[PBEsol with spin-orbit coupling] an α-In2Se3-type monolayer of Ga2Te3, relaxed from a polar start, fourfold metal below and sixfold above (remark: not checked against measurements; rough, as the gap is nearly or fully closed; the polar form is unstable; another form is lower than the polar one): valence band maximum relative to the vacuum above (at Γ) = -5.019 eV, conduction band minimum relative to the vacuum above (at 0.96 of the way from Γ to M) = -4.903 eV
[LDA] untwisted (0°) bilayer of MgCl2 atop ZrS2 with the bottom-to-top stacking sequence AbC BcA, site letters run upward, cations lowercase and anions uppercase, layers constrained to equal in-plane lattice constants (remark: not checked against measurements): valence band maximum relative to the vacuum above = -6.390 eV, conduction band minimum relative to the vacuum above = -5.513 eV
[LDA] AbbA BcA PtSSe/GaS bilayer, PtSSe on top with its S plane facing GaS, then Pt, then Se, site letters run upward, cations lowercase and anions uppercase, layers constrained to equal in-plane lattice constants (remark: not checked against measurements): valence band maximum relative to the vacuum above = -5.334 eV, conduction band minimum relative to the vacuum above = -4.239 eV
[rev-vdW-DF2 with spin-orbit coupling] a bilayer of MoSSe (Se-Mo-S from the bottom) on MoSSe (S-Mo-Se from the bottom) in AbA BcB stacking, under a vertical pressure of 8 GPa, sites lettered from the bottom, anions in capitals (remark: not checked against measurements): valence band maximum relative to the vacuum above (at Γ) = -5.735 eV, share of the valence band maximum on layer 1 from the bottom = 44 %, share of the valence band maximum on layer 2 from the bottom = 56 %, conduction band minimum relative to the vacuum above (at 0.58 of the way from Γ to K) = -4.846 eV, share of the conduction band minimum on layer 1 from the bottom = 63 %, share of the conduction band minimum on layer 2 from the bottom = 37 %
[r2SCAN+rVV10] antiparallel-oriented InTe bilayer (GaSe-type), AbbA-CbbC, stacking written from the bottom layer up, anion sites capitalized (remark: not checked against measurements): valence band maximum relative to the vacuum above (at 0.12 of the way from Γ to K) = -5.294 eV, share of the valence band maximum on layer 1 from the bottom = 50 %, share of the valence band maximum on layer 2 from the bottom = 50 %, conduction band minimum relative to the vacuum above (at M) = -3.892 eV, share of the conduction band minimum on layer 1 from the bottom = 50 %, share of the conduction band minimum on layer 2 from the bottom = 50 %
[r2SCAN+rVV10] AbC BaC structure of the antiparallel (AP) bilayer with MgBr2 above SnSe2, site letters run upward, cations lowercase and anions uppercase, layers constrained to equal in-plane lattice constants (remark: not checked against measurements): valence band maximum relative to the vacuum above (at 0.25 of the way from Γ to M) = -6.234 eV, share of the valence band maximum on layer 1 from the bottom = 100 %, share of the valence band maximum on layer 2 from the bottom = 0.00 %, conduction band minimum relative to the vacuum above (at M) = -5.144 eV, share of the conduction band minimum on layer 1 from the bottom = 99 %, share of the conduction band minimum on layer 2 from the bottom = 1 %
[PBEsol] an NbOI2-type monolayer of NbOI2, at -2% strain along the halogen-bridged axis with the other axis held, relaxed from a polar start (remark: not checked against measurements): valence band maximum relative to the vacuum above = -5.264 eV, conduction band minimum relative to the vacuum above = -4.532 eV
[r2SCAN+rVV10] an antiparallel bilayer of MgCl2 in AbC AcB stacking, sites lettered from the bottom, anions in capitals (remark: not checked against measurements): valence band maximum relative to the vacuum above (at 0.21 of the way from Γ to K) = -8.573 eV, share of the valence band maximum on layer 1 from the bottom = 49 %, share of the valence band maximum on layer 2 from the bottom = 51 %